Q: What does rev-vdW-DF2 + harmonic transition-state theory give for diffusion of subsurface F toward the Al/Ir-terminated IrAl(110) surface (2.0 F atoms/nm², from its most stable site 2.15 to 4.3 Å deep to that up to 2.15 Å deep) (remark: not checked against measurements; almost no barrier, so only a formal rate)?
A: The lg(k/s⁻¹) at 200 °C is 12.6, the lg(k/s⁻¹) at 300 °C is 12.6 and the lg(k/s⁻¹) at 400 °C is 12.7.

Task: estimate the r²SCAN+rVV10 result for the reaction Si-N + NH3 → Si-NH2 + H-N of one molecule with one Si-N bond in Si3N4 (amorphous) (at one 1.74 Å bond picked as typical, with the attacked Si bonded to 4 N, and the leaving N to 3 Si at angles of 118° and 124° to the bond, at the transition state) (remark: a learned potential made the glass; other bonds change too; the highest of 2 saddles; the attacked bond doesn't fully break; a higher saddle may lie on the way).
Answer: Bader charge on Si at the site of attack 3.05 e, Bader charge of the leaving nitrogen -2.11 e, QTAIM charge of the molecule's N atom -1.60 e and q_Bader(transferred H) 0.49 e

Task: estimate the optB88-vdW//rev-vdW-DF2 result for the reaction Ru(acac)(CO)* → Ru(acac)* + CO* on Ru(10-11) (acac: acetylacetonate) (remark: this method puts whole depositions too far uphill; close to its periodic image, so may depend on the cell's size).
Answer: ΔE_rxn (species adsorbed separately) 0.00 eV

Task: estimate the ωB97M-V/SMD//B3LYP-D4 with no outer waters result for the aqueous conversion of [Cu(HO2)3(H2O)]⁻ (square planar, doublet, ligand bound by 3 O, protonated at O ×3) to [Cu(HO2)3]⁻ (T-shaped, doublet, ligand bound by 3 O, protonated at O ×3) (balanced by liquid water; ligand, in any protonation state: peroxide) (remark: not checked against measurements).
Answer: ΔG°(25 °C) 15.8 kJ mol⁻¹

Q: What does rev-vdW-DF2 give for the surface reaction NH3_ads → NH2_ads + H_ads on Rh(111) with 7.0 × 10¹⁴ cm⁻² of preadsorbed Cl (1.01 nm² cell) (remark: not checked against measurements)?
A: The ΔE_rxn (species adsorbed separately) is 1.01 eV.

Task: estimate the r²SCAN result for the Σ83 (735)[11-2] symmetric tilt grain boundary in rock-salt MgO (remark: from thin grains and few k-points, so it can be tenths of an eV off; the two grains' band edges are offset, which narrows the gap).
Answer: highest filled level measured from the bulk valence band maximum 0.40 eV and lowest empty level relative to the bottom of the bulk conduction band -1.46 eV

Task: estimate the PBEsol result for Mg substituting for Ta (Mg_Ta) in rocksalt TaC [Fm-3m] (remark: not checked against measurements).
Answer: isotropic elastic dipole (positive for lattice expansion) -0.4 eV

Q: What does optB88-vdW//rev-vdW-DF2 give for the dissociation of adsorbed AlH3I into adsorbed AlH2I and H on the Al/Sc-terminated Al3Sc(111) surface (remark: the same calculation in rev-vdW-DF2 missed its lab check; a pose with a barely broken bond is lower; the saddle has no imaginary mode on a rigid slab)?
A: The intrinsic activation energy of the surface step, from the adsorbed reactant is 0.01 eV.

Q: What does r²SCAN give for Cu-for-Zr substitution in amorphous ZrB2 (mean over sites) (remark: a learned potential made the glass)?
A: The QB(Cu) is 0.01 e, the atomic volume of Cu from Bader analysis is 13.5 Å^3, the magnetic moment of Cu is 0.0 μB and the nearest-neighbor distance of Cu is 2.13 Å.

Task: estimate the a collision-limit estimate on ωB97M-V//PBE0-D3(BJ) result for the gas-phase reaction GaF3(CO) → GaF3 + CO (remark: not checked against measurements).
Answer: log10 of the upper limit to the high-pressure-limit rate constant (s⁻¹) at 200 °C 11.6, log10 of the upper limit to the high-pressure-limit rate constant (s⁻¹) at 300 °C 12.5 and log10 of the upper limit to the high-pressure-limit rate constant (s⁻¹) at 400 °C 13.1

Task: estimate the scalar-relativistic MP2 result for a free pair of neutral osmium and gold atoms (lowest electronic state found, relative to the separate atoms) (remark: not checked against measurements; lacks spin-orbit coupling, which matters here).
Answer: interaction energy at a separation of 2.2 Å -1.216 eV and interaction energy at a separation of 2.4 Å -1.913 eV

Task: estimate the DD-r²SCAN result for a vacancy of Si in 3C-SiC [F-43m] (in its lowest form at each charge) (remark: not checked against measurements).
Answer: relaxation volume for q = -1, EF at the VBM 2.5 Å^3, Ω_rel for q = -1 with EF at the conduction-band minimum 2.8 Å^3, rate of change of the formation energy with equibiaxial tensile strain in (001), charge -1, Fermi level at the top of the valence band -50 meV/% and strain sensitivity of the charged-state formation energy at the VBM, q = -1, uniaxial tensile stress along [110], signed per unit tensile strain -26 meV/%

Q: What does scalar-relativistic Hartree-Fock give for a free pair of neutral hydrogen and krypton atoms (lowest electronic state found, head-on collision, by centre-of-mass energy) (remark: not checked against measurements)?
A: The minimum approach distance at an energy of 1 eV is 1.899 Å, the minimum approach distance at an energy of 3 eV is 1.453 Å, the minimum approach distance at an energy of 10 eV is 1.006 Å, the minimum approach distance at an energy of 30 eV is 0.740 Å, the minimum approach distance at an energy of 100 eV is 0.4947 Å and the minimum approach distance at an energy of 300 eV is 0.3066 Å.

Q: What does transition-state theory on r²SCAN+rVV10 give for the reaction O-H* + AlCl3 → O-AlCl2* + HCl on amorphous SiO2 film surface with an areal OH density of 4.1/nm² (1.45 nm² cell, gas at 10 Pa) (remark: this method missed its lab check on sticking probabilities; one patch of a glass that a learned potential made; the adsorbed and transition states count from slightly different forms of the surface; the slab has a lower form)?
A: The Arrhenius activation energy of the reaction from the adsorbed state at 250 °C is 0.58 eV, the log₁₀ of the Arrhenius prefactor for the surface reaction starting from the adsorbed state, in s⁻¹, at 250 °C is 11.8 and the log10 of the forward rate constant from the adsorbed state (s⁻¹) at 250 °C is 6.2.

Q: What does optB88-vdW//rev-vdW-DF2 give for CH3NCH2 adsorbed on Si-terminated tetragonal MoSi2(112) precovered with 1.6 N(CH3)2 per nm² (1.24 nm² cell) (remark: the same calculation in rev-vdW-DF2 missed its lab check on clean surfaces)?
A: The adsorption energy (negative values indicate binding) is -1.61 eV and the ΔE_ads relative to the clean surface (positive = weaker adsorption) is 0.05 eV.

Task: estimate the r²SCAN+rVV10 result for a slab model of the monoclinic ZrO2 (111) surface (P21/c, free-standing, 2 cation layers) (bare) (remark: not checked against measurements).
Answer: mean bond length in cation plane 1 from each surface, averaged over both sides 2.113 Å

Q: What does r²SCAN-D4//ωB97X-D3(BJ) give for the gas-phase protolysis NbBr5 + CH3OH → Nb(CH3O)Br4 + HBr (remark: the same calculation in ωB97M-V missed its lab check on transition metals' reaction enthalpies)?
A: The enthalpy of reaction at 298 K is -41.3 kJ mol⁻¹.

Task: estimate the transition-state theory on optB88-vdW//r²SCAN+rVV10 result for bis(ethylcyclopentadienyl)ruthenium adsorbed on a full inhibitor layer of (dimethylamino)trimethylsilane (bound by SiMe3(NMe2) → SiC5H14N* + ½ H2; 2.0 per nm²), less one molecule per cell, on Co(0001) (clean surface) (1.47 nm² cell) (remark: not checked against measurements; with estimated vibrations).
Answer: activation energy for molecular desorption from the Arrhenius equation at 250 °C 1.39 eV, common logarithm of k_des in s⁻¹ for the molecularly adsorbed species leaving intact at 150 °C 1.7, common logarithm of k_des in s⁻¹ for the molecularly adsorbed species leaving intact at 250 °C 4.9 and common logarithm of k_des in s⁻¹ for the molecularly adsorbed species leaving intact at 350 °C 7.0

Task: estimate the rev-vdW-DF2 result for a single Sn-for-Ni substitution (site depth 3.8 Å) in Ni-terminated δ-Ni2Si(100) (axes b < a < c, Sn relaxes off the site) (remark: this method missed its lab check on pure metals; the clean slab may be magnetic; a host atom moved far off its site).
Answer: substitution energy (Sn taken from solid α-Sn, Ni returned to ferromagnetic solid Ni) 2.43 eV

Task: estimate the PBE0-D3(BJ) on r²SCAN+rVV10 geometries result for the reaction Si-H + H2 → Si-H + H2 of one molecule with one Si-H bond in hydrogenated amorphous silicon, with 10% H (modelled as H12Si108) (at one 1.5 Å bond picked as typical, with the attacked Si bonded to H at 1.50, Si at 2.38, Si at 2.39 and Si at 2.41 Å, and the leaving H to 1 Si) (remark: the same calculation in r2SCAN+rVV10 missed its lab check on reaction energies; a learned potential made the glass; some cells of the glass have a lower form; an exchange, so it measures only a rearrangement of the glass).
Answer: E_products − E_reactants (free molecule and empty glass as reactants, byproduct removed to the gas phase) 0.00 eV

Task: estimate the RPBE result for a Σ = 13 (431)[-111] symmetrical tilt grain boundary decorated with cobalt in face-centred cubic Cu (1.02 solute atoms per nm²) (remark: the same calculation in r2SCAN missed its lab check; the functionals disagree on the sign).
Answer: ΔE_seg of the lowest-energy segregation site vs. the most stable bulk Cu site (negative = favourable) 0.07 eV

Task: estimate the r²SCAN+rVV10 on rev-vdW-DF2 geometries result for an ordered monolayer of the thiol C11H24S (R-SH → RS* + ½ H2, R = undecyl) on adsorbate-free Ag(111) surface (4.63 molecules per nm², 1 per cell) (remark: this kind of calculation missed its lab check; without the metal adatoms that real thiolates bind; such changes were mostly too negative).
Answer: change in work function after coating (Δφ) -0.52 eV

Q: What does r²SCAN+rVV10 give for Co(CO)3(NO) adsorbed on hydroxylated monoclinic HfO2(-111), with 2.3 terminal OH and 2.3 bridging OH per nm² (coverage 0.76 per nm², intact) (remark: a bond of the surface opens)?
A: The Bader charge on the adsorbate (net, positive for electron loss) is -0.24 e and the vacuum level shift ΔE_vac due to adsorption is 0.30 eV.

Task: estimate the PBEsol + Landauer transport result for the (431) twin boundary in θ-CuAl2 (remark: the same calculation in r2SCAN missed its lab check on pure metals' clean boundaries; may include another fault beside the boundary).
Answer: RA product 1.22 fΩ m², 1 − T̄ (T̄ = mean electron transmission probability) 53.6 % and G/A (Landauer) 0.4412 ×10¹⁵ S/m²